## regular silicon-silicon bond with extra fluorine close to the interface between SiO2 and Si(001) (model 2), z = 1.9 Å into Si, with z = 0 at interface 1
r²SCAN results
remark: one site in one model; the passivant doesn't stay bonded at the defect; the defect moves or rebonds away from this site; its rebonding leaves an atom further out short of a bond; the same calculation in HSE06 missed its lab check
E(+1/-1) − EV, with EV of Si: 0.65 eV